Crystal; Space group; Functional; Result
SrCuPaS4; P21/m; r2SCAN shifted to the HSE06 gap; "n_b(589 nm) 2.86; n (λ = 589 nm, E nearly ⊥ bc) 3.27; n at 589 nm along the indicatrix axis 9° from the crystallographic c axis 3.33"
trigonal Ba3Lu2MoO9; P-3m1, No. 164; r2SCAN shifted to the HSE06 gap; "refractive index perpendicular to the c axis at 589 nm 2.21; n_c(589 nm) 2.22"